Simulation summary

With r2SCAN meta-GGA, we obtain for v_Zr^0 (site 2 of 2) in C4TaZr3 [R-3m] (32-atom supercell, referenced to the pure elements) a formation energy of 9.11 eV.